Computed values

* chalcopyrite ZnSiAs2 [I-42d], B substituting for Si, 1 in 8: DFT (PBEsol) reflectance at 589 nm 41.14 %, refractive index at 589 nm 4.509, extinction coefficient at 589 nm 0.540, refractive index at 193 nm 1.271, extinction coefficient at 193 nm 2.575
* orthorhombic LaCo4Si [Cmmm, no. 65]: r2SCAN meta-GGA (remark: doubtful) reflectance at 589 nm 60.65 %, refractive index at 589 nm 2.654, extinction coefficient at 589 nm 3.691, refractive index at 193 nm 1.530, extinction coefficient at 193 nm 1.903
* YLu2AlN [P4/mmm]: TPSS reflectance at 589 nm 56.31 %, refractive index at 589 nm 3.857, extinction coefficient at 589 nm 3.424, refractive index at 193 nm 1.153, extinction coefficient at 193 nm 1.672
* rhombohedral Au12InSi [R-3, no. 148]: v2-sregTM reflectance at 589 nm 69.96 %, refractive index at 589 nm 1.366, extinction coefficient at 589 nm 3.548, refractive index at 193 nm 1.652, extinction coefficient at 193 nm 1.622
* monoclinic Nb4SeS11 [Pm, no. 6]: r2SCAN+D3(BJ) reflectance at 589 nm 42.02 %, refractive index at 589 nm 4.330, extinction coefficient at 589 nm 1.210, refractive index at 193 nm 1.652, extinction coefficient at 193 nm 2.327
* Pt4BiSb3As4 [R3]: DFT (PBEsol) reflectance at 589 nm 57.71 %, refractive index at 589 nm 5.204, extinction coefficient at 589 nm 3.276, refractive index at 193 nm 1.386, extinction coefficient at 193 nm 2.354
* orthorhombic Nb3AlC [Cmcm, no. 63]: r2SCAN meta-GGA reflectance at 589 nm 52.71 %, refractive index at 589 nm 3.542, extinction coefficient at 589 nm 3.054, refractive index at 193 nm 1.940, extinction coefficient at 193 nm 2.150
* Lu2Zr2O7 pyrochlore: HSE06+BSE reflectance at 589 nm 12.80 %, refractive index at 589 nm 2.114
* rhombohedral Mn3WO6 [R-3, no. 148], Ta_W (site 1 of 2), 1 in every 4 substituted: r2SCAN meta-GGA (remark: not the ground state; doubtful: two programs disagree under PBEsol) reflectance at 589 nm 19.00 %, extinction coefficient at 589 nm 0.915, extinction coefficient at 193 nm 0.965
* rhombohedral In2MnMoO6 [R3, no. 146]: r2SCAN meta-GGA reflectance at 589 nm 11.29 %, refractive index at 589 nm 1.999, extinction coefficient at 589 nm 0.140, refractive index at 193 nm 2.153, extinction coefficient at 193 nm 1.039
* orthorhombic CdHgO2 [Pmmn, no. 59]: r2SCAN+D3(BJ) reflectance at 589 nm 26.49 %, refractive index at 589 nm 2.858, extinction coefficient at 589 nm 0.817, refractive index at 193 nm 1.796, extinction coefficient at 193 nm 1.077
* MgYGaS4 [Imma], neutral Mg-on-Ga antisite, 28-atom cell: DFT (PBEsol) reflectance at 589 nm 20.62 %, refractive index at 589 nm 2.660, extinction coefficient at 589 nm 0.095, refractive index at 193 nm 2.524, extinction coefficient at 193 nm 1.762